gas-phase silylation Ir(EtCp)(CO)2 + SiH4 → Ir(SiH3)(CO)2 + EtCpH, EtCpH: 1-ethylcyclopentadiene | transition-state theory with Eckart tunneling on ωB97M-V//ωB97X-D3(BJ) (remark: not checked against measurements) | base-10 logarithm of the high-pressure-limit probability of reaction per collision at 100 °C: -21.8 | base-10 logarithm of the high-pressure-limit probability of reaction per collision at 200 °C: -18.2 | base-10 logarithm of the high-pressure-limit probability of reaction per collision at 300 °C: -15.8 | base-10 logarithm of the high-pressure-limit probability of reaction per collision at 400 °C: -14.1
gas-phase reaction CoCp(CO) + Si(OOH)(OSiH3)3 → CoH(OOSi(OSiH3)3)Cp(CO), second reactant: a molecular model of a hydroperoxide; surface modeled: silica | transition-state theory with Eckart tunneling on ωB97M-V//ωB97X-D3(BJ) (remark: not checked against measurements; needs a change of spin, so may be far slower) | log10 of the singlet-channel reaction efficiency k/k_coll at 100 °C in the high-pressure limit: -17.5 | log10 of the singlet-channel reaction efficiency k/k_coll at 200 °C in the high-pressure limit: -15.7 | log10 of the singlet-channel reaction efficiency k/k_coll at 300 °C in the high-pressure limit: -14.5 | log10 of the singlet-channel reaction efficiency k/k_coll at 400 °C in the high-pressure limit: -13.6
gas-phase ligand exchange Hf(N(CH3)2)3Cp + Al(CH3)3 → Hf(N(CH3)2)2(CH3)Cp + Al(N(CH3)2)(CH3)2 | transition-state theory with Eckart tunneling on ωB97M-V//ωB97X-D3(BJ) (remark: not checked against measurements; part of the path wasn't followed, so the barrier may be higher; overstated, as the saddle lies below the reactants) | base-10 logarithm of the high-pressure-limit probability of reaction per collision at 100 °C: -4.5 | base-10 logarithm of the high-pressure-limit probability of reaction per collision at 200 °C: -5.0 | base-10 logarithm of the high-pressure-limit probability of reaction per collision at 300 °C: -5.3 | base-10 logarithm of the high-pressure-limit probability of reaction per collision at 400 °C: -5.4
gas-phase abstraction Rh(EtCp)(cod) + CH3 → Rh(cyclo[C(CH2CH2)CHCHCHCH])(cod) + CH4, cod: 1,5-cyclooctadiene | transition-state theory with Eckart tunneling on ωB97M-V//ωB97X-D3(BJ) (remark: not checked against measurements) | base-10 logarithm of the high-pressure-limit probability of reaction per collision at 100 °C: -11.1 | base-10 logarithm of the high-pressure-limit probability of reaction per collision at 200 °C: -9.9 | base-10 logarithm of the high-pressure-limit probability of reaction per collision at 300 °C: -9.0 | base-10 logarithm of the high-pressure-limit probability of reaction per collision at 400 °C: -8.4
formation of CoH(CH3)(CO)3 from Co(CO)3 and CH4 by gas-phase oxidative addition | transition-state theory with Eckart tunneling on ωB97M-V//ωB97X-D3(BJ) (remark: this method missed its lab check on rates; may be far slower at low pressure) | base-10 logarithm of the high-pressure-limit probability of reaction per collision at 100 °C: -15.4 | base-10 logarithm of the high-pressure-limit probability of reaction per collision at 200 °C: -12.8 | base-10 logarithm of the high-pressure-limit probability of reaction per collision at 300 °C: -11.1 | base-10 logarithm of the high-pressure-limit probability of reaction per collision at 400 °C: -9.9
formation of PtH(CH3)2(OH)(CO)2 from Pt(CH3)2(CO)2 and H2O by gas-phase oxidative addition | transition-state theory with Eckart tunneling on ωB97M-V//ωB97X-D3(BJ) (remark: this method missed its lab check on rates; may be far slower at low pressure) | base-10 logarithm of the high-pressure-limit probability of reaction per collision at 100 °C: -44.8 | base-10 logarithm of the high-pressure-limit probability of reaction per collision at 200 °C: -36.4 | base-10 logarithm of the high-pressure-limit probability of reaction per collision at 300 °C: -30.8 | base-10 logarithm of the high-pressure-limit probability of reaction per collision at 400 °C: -26.8
the gas-phase ligand exchange Ta((CH3)3CN)(N(CH3)2)3 + BCl3 → Ta((CH3)3CN)(N(CH3)2)2Cl + BCl2N(CH3)2 | transition-state theory with Eckart tunneling on ωB97M-V//ωB97X-D3(BJ) (remark: not checked against measurements; in ωB97M-V at 300 °C it's limited by collisions, so only an upper bound; overstated, as the saddle lies below the reactants) | base-10 logarithm of the high-pressure-limit probability of reaction per collision at 100 °C: 0.0 | base-10 logarithm of the high-pressure-limit probability of reaction per collision at 200 °C: 0.0 | base-10 logarithm of the high-pressure-limit probability of reaction per collision at 300 °C: 0.0 | base-10 logarithm of the high-pressure-limit probability of reaction per collision at 400 °C: 0.0
gas-phase ligand exchange Ta((CH3)3CN)(N(CH3)2)3 + SiH2I2 → Ta((CH3)3CN)(N(CH3)2)2I + SiH2IN(CH3)2 | transition-state theory with Eckart tunneling on ωB97M-V//ωB97X-D3(BJ) (remark: not checked against measurements; a far lower saddle may exist; overstated, as the saddle lies below the reactants) | base-10 logarithm of the high-pressure-limit probability of reaction per collision at 100 °C: -5.4 | base-10 logarithm of the high-pressure-limit probability of reaction per collision at 200 °C: -5.9 | base-10 logarithm of the high-pressure-limit probability of reaction per collision at 300 °C: -6.1 | base-10 logarithm of the high-pressure-limit probability of reaction per collision at 400 °C: -6.3
gas-phase ligand-exchange reaction YCl3 + SiH2I2 → YCl2I + SiH2ClI | transition-state theory with Eckart tunneling on ωB97M-V//ωB97X-D3(BJ) (remark: not checked against measurements) | base-10 logarithm of the high-pressure-limit probability of reaction per collision at 100 °C: -7.3 | base-10 logarithm of the high-pressure-limit probability of reaction per collision at 200 °C: -6.9 | base-10 logarithm of the high-pressure-limit probability of reaction per collision at 300 °C: -6.7 | base-10 logarithm of the high-pressure-limit probability of reaction per collision at 400 °C: -6.5
gas-phase ligand exchange PtH(CH3)2Cp + BH3 → PtH2(CH3)Cp + BH2CH3 | transition-state theory with Eckart tunneling on ωB97M-V//ωB97X-D3(BJ) (remark: not checked against measurements; a lower saddle may exist) | base-10 logarithm of the high-pressure-limit probability of reaction per collision at 100 °C: -14.5 | base-10 logarithm of the high-pressure-limit probability of reaction per collision at 200 °C: -12.4 | base-10 logarithm of the high-pressure-limit probability of reaction per collision at 300 °C: -11.1 | base-10 logarithm of the high-pressure-limit probability of reaction per collision at 400 °C: -10.1
the gas-phase protolysis PtF6 + CH3OH → Pt(CH3O)F5 + HF | transition-state theory with Eckart tunneling on ωB97M-V//ωB97X-D3(BJ) (remark: this method missed its lab check on rates; in ωB97M-V at 300 °C it's limited by collisions, so only an upper bound; overstated, as the saddle lies below the reactants; strong spin-orbit coupling is left out) | base-10 logarithm of the high-pressure-limit probability of reaction per collision at 100 °C: 0.0 | base-10 logarithm of the high-pressure-limit probability of reaction per collision at 200 °C: 0.0 | base-10 logarithm of the high-pressure-limit probability of reaction per collision at 300 °C: 0.0 | base-10 logarithm of the high-pressure-limit probability of reaction per collision at 400 °C: 0.0
gas-phase insertion MoH2(EtCp)2 + SiH2 → MoH(EtCp)2(SiH3) | transition-state theory with Eckart tunneling on ωB97M-V//ωB97X-D3(BJ) (remark: this method missed its lab check on rates; in ωB97M-V at 300 °C it's limited by collisions, so only an upper bound; overstated, as the saddle lies below the reactants; may be far slower at low pressure) | base-10 logarithm of the high-pressure-limit probability of reaction per collision at 100 °C: 0.0 | base-10 logarithm of the high-pressure-limit probability of reaction per collision at 200 °C: 0.0 | base-10 logarithm of the high-pressure-limit probability of reaction per collision at 300 °C: 0.0 | base-10 logarithm of the high-pressure-limit probability of reaction per collision at 400 °C: -0.2
gas-phase protolysis SiH(CH3)3 + CH3C(O)OH → Si(CH3)3(OC(CH3)(O)) + H2 | transition-state theory with Eckart tunneling on ωB97M-V//ωB97X-D3(BJ) (remark: this method missed its lab check on rates) | base-10 logarithm of the high-pressure-limit probability of reaction per collision at 100 °C: -20.6 | base-10 logarithm of the high-pressure-limit probability of reaction per collision at 200 °C: -17.4 | base-10 logarithm of the high-pressure-limit probability of reaction per collision at 300 °C: -15.3 | base-10 logarithm of the high-pressure-limit probability of reaction per collision at 400 °C: -13.9
gas-phase ligand-exchange reaction SnH3(CH3) + BH3 → SnH4 + BH2CH3 | transition-state theory with Eckart tunneling on ωB97M-V//ωB97X-D3(BJ) (remark: not checked against measurements) | base-10 logarithm of the high-pressure-limit probability of reaction per collision at 100 °C: -9.6 | base-10 logarithm of the high-pressure-limit probability of reaction per collision at 200 °C: -8.4 | base-10 logarithm of the high-pressure-limit probability of reaction per collision at 300 °C: -7.6 | base-10 logarithm of the high-pressure-limit probability of reaction per collision at 400 °C: -7.1
the gas-phase protolysis W(NH2)3Cl2 + NH3 → W(NH2)4Cl + HCl | transition-state theory with Eckart tunneling on ωB97M-V//ωB97X-D3(BJ) (remark: this method missed its lab check on rates; strong spin-orbit coupling is left out) | base-10 logarithm of the high-pressure-limit probability of reaction per collision at 100 °C: -8.7 | base-10 logarithm of the high-pressure-limit probability of reaction per collision at 200 °C: -7.8 | base-10 logarithm of the high-pressure-limit probability of reaction per collision at 300 °C: -7.2 | base-10 logarithm of the high-pressure-limit probability of reaction per collision at 400 °C: -6.7
the gas-phase protolysis Ti(CH3O)F3 + CH3OH → Ti(CH3O)2F2 + HF | transition-state theory with Eckart tunneling on ωB97M-V//ωB97X-D3(BJ) (remark: this method missed its lab check on rates) | base-10 logarithm of the high-pressure-limit probability of reaction per collision at 100 °C: -8.0 | base-10 logarithm of the high-pressure-limit probability of reaction per collision at 200 °C: -7.4 | base-10 logarithm of the high-pressure-limit probability of reaction per collision at 300 °C: -7.0 | base-10 logarithm of the high-pressure-limit probability of reaction per collision at 400 °C: -6.7